Calculated properties

When a single Cu adatom on Cu(111) with 25% of the surface-layer atoms replaced by Mo is calculated with RPBE (remark: the same calculation in r2SCAN+rVV10 missed its lab check on metal adatoms; the added element's arrangement is assumed), the energy change on adsorbing an isolated atom on the surface (negative if bound) is -2.457 eV.
We ran HSE on a-In-Zn-O (In:Zn = 1:2) containing an H_i defect (mean over 3 sites with 2 In + 1 Zn around the site, Fermi level at the conduction band minimum, against ½H2) (remark: a learned potential made the glass; not checked against measurements; some of its traps are shallow in r2SCAN, and may ionise in a larger cell) and found that its q = -1 formation energy (hydride-only data for q = -1) is 1.32 eV.